Crystal, Symmetry, Case, Theory, Remark, Surface energy σ [J/m2]
Lu2SiO5, P21/c, (10-2) surface, DFT (r2SCAN), -, 0.87
Ca4LiB3N6, Im-3m, (111) slab, DFT (r2SCAN), perhaps lowered by a distortion, 1.41